First-principles data

the reaction Al(iPr-amd)I* → AlI* + iPr-amd* on Al/Co-terminated CoAl(110), iPr-amd: N,N'-diisopropylacetamidinate / RPBE//rev-vdW-DF2 (remark: this method puts whole depositions too far uphill; a bond is so stretched that an adsorbate may be little more than its pieces) / reaction energy E_rxn, non-interacting separate adsorbates 1.83 eV
tetragonal palladium aluminum iodide Pd5AlI2 in No. 139, r2SCAN-optimized geometry / HSE06 + Boltzmann transport with a constant mean free path (remark: not checked against measurements; without dispersion, so weakly bound layers or chains may lie too far apart) / three-axis-averaged transverse orbital Δρ/ρ(0) at Bℓ = 100 T nm (ℓ the mean free path) 0.71 % / three-axis-averaged transverse orbital Δρ/ρ(0) at Bℓ = 1000 T nm (ℓ the mean free path) 33 % / longitudinal orbital magnetoresistance Δρ/ρ at Bℓ = 100 T nm, averaged over three axes 0.14 % / longitudinal orbital magnetoresistance Δρ/ρ at Bℓ = 1000 T nm, averaged over three axes 5.9 %
[Ag(C3H4N2)(OH)](aq), linear, singlet, ligand bound by 1 ring N, protonated at ring N; ligand, in any protonation state: pyrazole / ωB97M-V/SMD//B3LYP-D4 with 12 explicit outer waters / intrinsic atomic orbital charge summed over the explicit outer waters -0.14 e
amorphous Si3N4 with 4.3 NH2 and 4.3 NH per nm², reaction [C6H5S]* + HfCl4 → Cl* + [C6H5S]HfCl3 at a full inhibitor layer of benzenethiol (bound by PhSH + NH2* → C6H5S* + NH3; 3.4 per nm²), 1.16 nm² cell, gas at 10 Pa / transition-state theory on HSE06-D3(BJ)//r2SCAN+rVV10 (remark: not checked against measurements; its edge-sharing tetrahedra may be unusually reactive; one patch of a glass that a learned potential made; the slab has a lower form; with estimated vibrations) / common logarithm of the net per-site reaction rate in s⁻¹ at 150 °C, competition from other reactions ignored -21.1 / common logarithm of the net per-site reaction rate in s⁻¹ at 250 °C, competition from other reactions ignored -17.5 / common logarithm of the net per-site reaction rate in s⁻¹ at 350 °C, competition from other reactions ignored -14.9
Al2O3/GaN(0001), Al atom (bonded to 3 O at 1.74 to 1.85 Å and 1 Al at 2.65 Å; 1.6 Å from the defect's centre; 4.6 Å into the amorphous Al2O3 from the interface at the Ga face (0001) of GaN) at an O vacancy (charge 0; 4.8 Å into the amorphous Al2O3 from the interface at the Ga face (0001) of GaN) in a stack / r2SCAN ΔSCF on HSE06 geometries (remark: atoms' shifts narrowly missed their lab check; one small model of the interface; the glass has partly ordered; the frozen core made Al's shifts 12% off in test molecules) / Al 2p chemical shift relative to the same atom in the absence of the defect -0.78 eV
Br-covered Cu(100) at a coverage of 7.9 Br atoms/nm², starting from the clean surface, reaction 1/2 Br2(g) → Br(surface), 1.01 nm² slab cell / rev-vdW-DF2//r2SCAN+rVV10 (remark: r2SCAN+rVV10 missed its lab check) / avg. reaction energy, zero to current coverage -1.83 eV / average ΔE of reaction over the coverage range from 3.9 per nm² to the present coverage -1.64 eV
AlN(10-10) (clean surface), Si atom (in C4H12NSi; bonded to 2 C and N, and to N of the surface) of reacted SiMe2(NMe2)2 (split into C4H12NSi (on Al and N) and C2H6N (on Al)), adsorbate coverage of 1.08 per nm² / r2SCAN ΔSCF on r2SCAN+rVV10 geometries (remark: not checked against measurements; other products may be lower) / Si 2p3/2 core-level shift relative to Si bonded to 2 N and 2 C in gas-phase SiMe2(NMe2)2 0.23 eV / initial-state part of the Si 2p3/2 shift (relative to Si bonded to 2 N and 2 C in gaseous SiMe2(NMe2)2) 1.50 eV / final-state (screening) part of the Si 2p3/2 shift (relative to Si bonded to 2 N and 2 C in gaseous SiMe2(NMe2)2) -1.27 eV
gallium(III) nitride (GaN), N vacancy (V_N), charge +2, spin 1/2, about C3v symmetry, nucleus: N with 4 Ga at 1.88 to 2.00 Å, 3.3 Å from the atom with the most spin, mean of 3 alike / PBEsol on HSE06 geometries (remark: this charge is never the stable one) / ¹⁴N isotropic hyperfine coupling constant 3.22 MHz / ¹⁴N anisotropic hyperfine constant b (A∥ = a + 2b) 1.05 MHz / quadrupolar coupling constant CQ for nitrogen-14 0.60 MHz / N↑ − N↓ in the atom's Voronoi cell 0.021 electrons